DFT results

When V_O + F near the interface of a-HfO$_2$ on a-InGaZnO$_4$ (6.3 angstroms inside the InGaZnO$_4$ (amorphous) from interface 1) is calculated with HISS (remark: one site in one model; a nearby site is lower; a lower state of another sort isn't counted; a lower structure may be missing; not checked against measurements), the E$_b$(F) at E$_F$ = E$_V$ of a-InGaZnO$_4$ (vs. free F atom, E$_b$ > 0 means bound) is 2.28 eV and the dissociation energy for release of a free F atom, E$_F$ at midgap of a-InGaZnO$_4$ is 4.06 eV.

We ran LAK with a full core hole on r2SCAN geometries on an O atom (neighbours Ga at 1.82 Å (which has 4 O), Zn at 1.93 Å (4 O), In at 2.11 Å (5 O)) in amorphous InGaZnO$_4$ (pristine structure from quench run 4, 1 eV line broadening, absolute energy scale set by the measured peak of ZnO) (remark: such values missed their lab check; a learned potential made the glass) and found that its oxygen K-edge photoabsorption onset (defined by σ reaching 0.25 Mb) is 532.11 eV, its center of mass of the O K-edge XAS spectrum between 528 and 548 eV is 538.57 eV, its O K-edge XAS peak position (1st of 3 peaks) is 535.5 eV, its O K-edge absorption peak energy (2nd of 3 peaks) is 538.5 eV and its energy of the 3rd of 3 peaks in the O K-edge XAS spectrum is 545.1 eV.